DFT results

the gas-phase dissociation GaMe(NHMe) → GaMe + NHMe; PBE0-D3(BJ)//ωB97X-D3(BJ) (remark: not checked against measurements); bond dissociation energy at 0 K 1.80 eV
gas-phase dissociation SnF4(NHMe2) → SnF4 + HNMe2; r2SCAN-D4//ωB97X-D3(BJ) (remark: not checked against measurements); bond dissociation energy at 0 K 1.49 eV
cleavage of the Al(NH2)–H bond in gas-phase AlH(NH2); B2GP-PLYP-D3(BJ)//ωB97X-D3(BJ) (remark: not checked against measurements); bond dissociation energy at 0 K 1.74 eV
gas-phase dissociation ZnEt(nBu) → ZnEt + nBu; r2SCAN-D4//ωB97X-D3(BJ) (remark: not checked against measurements); bond dissociation energy at 0 K 2.63 eV
gas-phase dissociation AlMe3(py) → AlMe3 + pyridine, py: pyridine; ωB97M-V//ωB97X-D3(BJ) (remark: not checked against measurements); bond dissociation energy at 0 K 1.08 eV
cleavage of the SnS–S bond in gas-phase SnS2; B2GP-PLYP-D3(BJ)//ωB97X-D3(BJ) (remark: not checked against measurements); bond dissociation energy at 0 K 2.29 eV
cleavage of the Mg(NH2)–I bond in gas-phase MgI(NH2); ωB97M-V//ωB97X-D3(BJ) (remark: not checked against measurements); bond dissociation energy at 0 K 3.53 eV
the gas-phase dissociation FeCpH(CO) → FeCp(CO) + H; PBE0-D3(BJ)//ωB97X-D3(BJ) (remark: not checked against measurements); bond dissociation energy at 0 K 2.09 eV
cleavage of the CF2I–H bond in gas-phase CHF2I; ωB97M-V//ωB97X-D3(BJ) (remark: not checked against measurements); bond dissociation energy at 0 K 4.17 eV
gas-phase dissociation SbCl2(OMe) → SbCl(OMe) + Cl; CCSD(T)//ωB97X-D3(BJ) (remark: not checked against measurements); bond dissociation energy at 0 K 3.57 eV
the gas-phase dissociation iPrCpH → C8H11 (SMILES C[C](C)C1=CC=CC1) + H, parent molecule: 1-isopropylcyclopentadiene; ωB97M-V//ωB97X-D3(BJ) (remark: not checked against measurements); bond dissociation energy at 0 K 3.25 eV
gas-phase dissociation Ni(EtCp)F → NiF + EtCp; PBE0-D3(BJ)//ωB97X-D3(BJ) (remark: not checked against measurements); bond dissociation energy at 0 K 3.65 eV
gas-phase dissociation Sn(acac) → Sn + acac, acac: acetylacetonato; B2GP-PLYP-D3(BJ)//ωB97X-D3(BJ) (remark: not checked against measurements; an atom's spin-orbit lowering may be too small); bond dissociation energy at 0 K 3.72 eV
cleavage of the NH2–Br bond in gas-phase NH2Br; ωB97M-V//ωB97X-D3(BJ) (remark: not checked against measurements); bond dissociation energy at 0 K 2.10 eV
gas-phase dissociation GeCl2(thf) → GeCl(thf) + Cl, thf: tetrahydrofuran; B2GP-PLYP-D3(BJ)//ωB97X-D3(BJ) (remark: not checked against measurements); bond dissociation energy at 0 K 4.12 eV
gas-phase dissociation Zr(OtBu) → Zr + OtBu; B2GP-PLYP-D3(BJ)//ωB97X-D3(BJ) (remark: not checked against measurements; spin-contaminated; an atom's spin-orbit lowering may be too small); bond dissociation energy at 0 K 5.01 eV
gas-phase dissociation GeHMe3 → GeMe3 + H; r2SCAN-D4//ωB97X-D3(BJ) (remark: not checked against measurements); bond dissociation energy at 0 K 3.51 eV
gas-phase dissociation Ta(NtBu)(NH2)2 → Ta(NtBu)(NH2) + NH2; PBE0-D3(BJ)//ωB97X-D3(BJ) (remark: not checked against measurements); bond dissociation energy at 0 K 4.51 eV
gas-phase dissociation Hf(NMe2)(OH)2 → Hf(OH)2 + NMe2; CCSD(T)//ωB97X-D3(BJ) (remark: not checked against measurements); bond dissociation energy at 0 K 3.70 eV
gas-phase dissociation i-C3F7I → i-C3F7 + I, parent molecule: heptafluoro-2-iodopropane; PBE0-D3(BJ)//ωB97X-D3(BJ) (remark: not checked against measurements); bond dissociation energy at 0 K 2.02 eV
gas-phase dissociation Ti(NMe2)(OH) → Ti(NMe2) + OH; ωB97M-V//ωB97X-D3(BJ) (remark: not checked against measurements; a ground state's spin is unsure); bond dissociation energy at 0 K 5.22 eV
loss of CO from Fe(CO)4 to give Fe(CO)3 in the gas phase; ωB97M-V//ωB97X-D3(BJ) (remark: not checked against measurements; a ground state's spin is unsure); bond dissociation energy at 0 K 1.27 eV
the gas-phase dissociation AlMe(SH) → AlMe + SH; ωB97M-V//ωB97X-D3(BJ) (remark: not checked against measurements); bond dissociation energy at 0 K 2.44 eV
the gas-phase dissociation CuCl(C2H4) → CuCl + C2H4; CCSD(T)//ωB97X-D3(BJ) (remark: not checked against measurements); bond dissociation energy at 0 K 1.80 eV
the gas-phase dissociation YCl → Y + Cl; ωB97M-V//ωB97X-D3(BJ) (remark: not checked against measurements; an atom's spin-orbit lowering may be too small); bond dissociation energy at 0 K 5.22 eV
the gas-phase dissociation GeHEt2 → GeHEt + C2H5; B2GP-PLYP-D3(BJ)//ωB97X-D3(BJ) (remark: not checked against measurements); bond dissociation energy at 0 K 1.97 eV
cleavage of the SiCl(OH)2–Cl bond in gas-phase SiCl2(OH)2; PBE0-D3(BJ)//ωB97X-D3(BJ) (remark: not checked against measurements); bond dissociation energy at 0 K 4.81 eV
cleavage of the Zr(NH2)–F bond in gas-phase ZrF(NH2); B2GP-PLYP-D3(BJ)//ωB97X-D3(BJ) (remark: not checked against measurements; a ground state's spin is unsure; spin-contaminated); bond dissociation energy at 0 K 6.67 eV
the gas-phase dissociation [GaBr3]2 → GaBr3 + GaBr3; PBE0-D3(BJ)//ωB97X-D3(BJ) (remark: not checked against measurements); bond dissociation energy at 0 K 0.96 eV
the gas-phase dissociation SnF2Cl2 → SnF2Cl + Cl; ωB97M-V//ωB97X-D3(BJ) (remark: not checked against measurements); bond dissociation energy at 0 K 3.56 eV
the gas-phase dissociation AlCl2(dmp) → AlCl2 + dmp, dmp: 3-dimethylaminopropyl; B2GP-PLYP-D3(BJ)//ωB97X-D3(BJ) (remark: not checked against measurements); bond dissociation energy at 0 K 4.76 eV
gas-phase dissociation AcOMe → CH3CO + OCH3, parent molecule: methyl acetate; PBE0-D3(BJ)//ωB97X-D3(BJ) (remark: not checked against measurements); bond dissociation energy at 0 K 4.11 eV